MgCoCu in Imma, double counting: fixed, bands: pbesol, kelvin: 600 by PBEsol+DMFT at 600 K with a fixed double counting, paramagnetic -> paramagnet's gap by DMFT 0.0 eV, mass enhancement by DMFT 1.98, electronic heat capacity coefficient γ by DMFT, per formula unit 22.2 mJ/(mol K²), paramagnet's largest lasting local moment along one axis by DMFT 0.68 μB, largest instantaneous local moment along one axis by DMFT 1.47 μB
VCu in P21/m by r2SCAN -> magnetic moment 0.00 μB/atom
LiCuMg5NiO8 in Immm by r2SCAN+U -> magnetic moment 0.00 μB/atom
Al2FeGe in Cmc21 by r2SCAN -> largest atomic moment 1.34 μB, magnetisation 0.00 T, size of the spin polarisation at Fermi level 0.00 %, lead of parallel spins over the best other order -41.6 meV per magnetic atom
Al3NiO6 in P1 by r2SCAN -> formation energy -2.71 eV/atom
NaO14RuTi3V2 in Cm by r2SCAN+U -> density 4.06 g/cm³
FeGeOs2 in Fm-3m by r2SCAN -> density 15.65 g/cm³, cohesive energy 6.06 eV/atom, states at Fermi level 0.569 per eV per atom
CoP4Sr5 in C2/m by r2SCAN -> magnetic moment 0.00 μB/atom
AlF2Li2N in P4/nmm by r2SCAN -> magnetic moment 0.00 μB/atom
C2CdTi3 in P63/mmc by r2SCAN -> density 5.81 g/cm³, energy above competing phases -8 meV/atom, cohesive energy 5.84 eV/atom, states at Fermi level 0.34 per eV per atom
Al23KO34 in Amm2 by HSE06 -> electronic permittivity 2.84, lowest optical vibration at Γ 40 cm⁻¹, highest vibration at Γ, with the longitudinal shift 1079 cm⁻¹
As2Mn4Pb in R-3m by r2SCAN -> largest atomic moment 4.05 μB, magnetisation 0.00 T, size of the spin polarisation at Fermi level 0.00 %, lead of parallel spins over the best other order -202 meV per magnetic atom